{"formula": "substitutional Ni on Cu sites at the (112)[1-10] symmetric tilt grain boundary of θ-phase CuAl2", "case": "most stable site, one solute atom per 0.83 nm²", "xc": "DFT-r2SCAN", "shortest Ni-Al distance from the solute [Å]": 2.40, "shortest Ni-Cu distance from the solute [Å]": 2.53, "Voronoi volume of the Ni solute [Å³]": 12.0}